Simulation summary

formula  symmetry  system  functional  remark  result
GaPt$_{3}$ (1 0 1)  #140  film 11.2 angstroms in thickness  HSE06  -  density of states within about 0.2 eV of the Fermi energy 0.432 states/eV per atom
S$_{3}$Sb$_{2}$  #2  two-dimensional (2D) nanosheet, 2 monolayers  MVS  -  ionization potential 5.9 eV
Ag$_{9}$Au$_{3}$Sn$_{4}$  #156  -  HSE06  -  density of states within about 0.4 eV of the Fermi energy 0.246 states/eV per atom
MoSe$_{6}$VW  #8  -  r2SCAN+D3(BJ)  -  density of states within about 0.2 eV of the Fermi energy 0.115 states/eV per atom; electron spin polarization in an energy window around E$_{F}$ -53.30 %; largest on-site spin moment 0.913 μ_B
LaPdSn2  Cmcm  (100) surface, 6.7 Å film  GGA-PBEsol  -  surface formation energy 1.1 J m⁻²
NbSnS3Se  P3m1  Sb substituting for Sn (next to 6 S), 1 in 6  MACE-MPA-0 (machine-learned potential)  doubtful: it includes the strain energy of another functional's geometry  substitution energy 0.9 eV
IInTe  #12  -  MN12-SX  -  computed largest spacing between adjacent energy levels near the Fermi level 1.546 eV; computed HOMO-LUMO gap 1.546 eV
Cd$_{6}$STe$_{5}$  #156  substitutional silver on the cadmium site (Ag$_\text{Cd}$) (site 4 of 6), site fraction 1/18  GGA-PBEsol  doubtful  M$_{tot}$ per cell 0.476 μ_B; largest on-site spin moment 0.048 μ_B
AlTi$_{3}$Zn (1 1 0)  #63  film 7.6 angstroms in thickness  HSE12  doubtful: it includes the strain energy of another functional's geometry  surface formation energy 2.1 J m⁻²
CuIrO$_{4}$ (1 1 0)  #109  film 4.4 angstroms in thickness  HISS  doubtful  electron affinity 8.2 eV
Ga$_{3}$Ge$_{2}$NiSc$_{3}$ (10$\bar{1}$0)  #189  film 22.9 angstroms in thickness  LDA  -  density of states within about 0.2 eV of the Fermi energy 0.459 states/eV per atom
BaLaO$_{5}$Ti$_{2}$  #123  -  r²SCAN  -  unit-cell edge length a 3.981 angstrom; cell length c 7.669 angstrom